With PBEsol ΔSCF on r2SCAN+rVV10 geometries, we obtain for a surface O atom (bonded to 4 Hf; 2.8 Å below the adsorbate-free surface's top heavy atom) beside intact adsorbed CHF3 on bare m-HfO₂(001) surface (adsorbed at a surface density of 0.95 × 10¹⁴ per cm²) (remark: its lab check passed, but had no case like this; the surface is metastable, as it has a lower form; a bond of the surface opens) an O 1s binding energy (referenced to the vacuum level of the adsorbate-free surface, calibrated to one measured line) of 536.19 eV and an O 1s binding energy shift relative to the substrate peak of 0.01 eV.

With HSE06 ΔSCF on r2SCAN+rVV10 geometries, we obtain for a surface O atom (bonded to H and Si, and to In of the adsorbate; 0.1 Å above the adsorbate-free surface's top heavy atom) beside the adsorbed product of the step O-InMe2* → O-In(CH2)* + CH4 (earlier: InMe3 binds at O-H and loses Me as CH4) on α-cristobalite SiO₂(101) with 4.9 Q³ silanols/nm² (adsorbed at a surface density of 0.61 × 10¹⁴ per cm²) (remark: its lab check passed, but had no case like this; the product may have lower forms) an O 1s binding energy (referenced to the vacuum level of the adsorbate-free surface, calibrated to one measured line) of 539.12 eV and an O 1s binding energy shift relative to the substrate peak of 1.17 eV.

With r2SCAN ΔSCF on r2SCAN+rVV10 geometries, we obtain for an O atom (bonded to H and C, and to Al of the surface; donating an H bond to O) of intact adsorbed EtOH on hydroxylated α-Al2O3(0001), with 5.1 terminal OH and 5.1 bridging OH per nm² (coverage 0.73 per nm²) (remark: a bond of the surface opens) an O 1s binding energy (referenced to the vacuum level of the adsorbate-free surface, calibrated to one measured line) of 539.95 eV, an O 1s binding energy shift relative to the substrate peak of 3.43 eV, an initial-state component of the O 1s binding energy shift with respect to the substrate line of 2.66 eV and a final-state contribution to the O 1s core-level shift relative to the substrate peak of 0.77 eV.

With r2SCAN ΔSCF on r2SCAN+rVV10 geometries, we obtain for a surface O atom (bonded to H and Zn; accepting an H bond from N, accepting an H bond from O; 0.6 Å above the adsorbate-free surface's top heavy atom; one of 2 alike) beside intact adsorbed NH3 on hydroxylated wurtzite ZnO(0001), with 5.6 bridging OH per nm² (coverage 0.92 per nm²) (remark: the slab has an unscreened polarization field; the slab's own field lowers the top's lines by roughly 0.2 eV against the substrate's; a bond of the surface opens) an O 1s binding energy (referenced to the vacuum level of the adsorbate-free surface, calibrated to one measured line) of 533.89 eV, an O 1s binding energy shift relative to the substrate peak of 0.61 eV and an initial-state component of the O 1s binding energy shift with respect to the substrate line of -0.66 eV.